Computed values

r²SCAN+rVV10 shifted to the HSE06 gap run on LiH4IO6·H2O [#2] finished: index of refraction at 589 nm along a principal axis tilted 33° from a = 1.65, index of refraction at 42° to the b-axis for a wavelength of 589 nm = 1.66, refractive index at 43° from [001] at a wavelength of 589 nm = 1.75
r²SCAN+rVV10 run on U2LaK3Te6 [#12] finished: U spin moment magnitude (with SOC) = 2.65 μ_B
r²SCAN+rVV10 run on InAg2KCl6 [#146] finished: average QTAIM atomic volume of K = 20.5 Å3, average QTAIM atomic volume of Ag = 20.0 Å3, average QTAIM atomic volume of In = 13.7 Å3, average QTAIM atomic volume of Cl = 29.9 Å3
DFT-r2SCAN run on CoScGe [#129] finished: largest sphere-integrated spin magnetisation = 0.98 μ_B
DFT-r2SCAN run on Cu2Si [#12] finished: energy width ΔE of the hyperbolic window = 0.00 eV, mean ε2 over 800–2500 nm (interband only, no Drude term) = 38
DFT-r2SCAN run on ZnPdY2 [#11] finished: average Bader charge of Y = 1.56 e, average Bader charge of Pd = -1.94 e, average Bader charge of Zn = -1.18 e
DFT-r2SCAN run on Zr4Ni2S [C2/m] finished: ε_2^inter(3 eV) = 14, ε_2^inter(5 eV) = 8.8
DFT-r2SCAN run on Ba2YCu4O8 (Y-124) [#65] finished: energy width ΔE of the hyperbolic window = 0.51 eV, mean ε2 over 800–2500 nm (interband only, no Drude term) = 4.8
DFT-r2SCAN run on K3(AsF6)Cl2 [C2/m] finished: computed bandgap energy = 4.06 eV
DFT-r2SCAN run on Y3Rh2Sn7 [Cmmm] finished: zz component of the Rh electric-field-gradient tensor in its principal axis system = -0.79 ×10²¹ V/m², EFG asymmetry parameter η at the Rh site = 0.74
DFT-r2SCAN run on PdSi3As2 [P1] finished: elastic stiffness constant C44 = 64.9 GPa, elastic stiffness constant C55 = 93.6 GPa, elastic stiffness constant C66 = 81.3 GPa, elastic stiffness constant C14 = 8.7 GPa, elastic stiffness constant C15 = 3.8 GPa, elastic stiffness constant C16 = -10.1 GPa
DFT-r2SCAN run on Hf2PdGa2 [P4/mbm] finished: ε_2^inter(0.5 eV) = 39, ε_2^inter(0.75 eV) = 19, ε_2^inter(1 eV) = 22, ε_2^inter(1.25 eV) = 24, ε_2^inter(1.5 eV) = 21, ε_2^inter(2 eV) = 21